First-principles data

Q: What does BLYP give for LaAsO4 [I41/amd] (-2% equibiaxial strain in (001))?
A: The calculated smallest direct gap is 4.180 eV.

Task: estimate the r2SCAN meta-GGA result for TiFe2Ge [Fm-3m] (on the lattice of HfFe2Ge) (remark: doubtful).
Answer: mean NN distance 2.566 Å and ⟨d_NN⟩ (Ti site, 8-fold coordination) 2.566 Å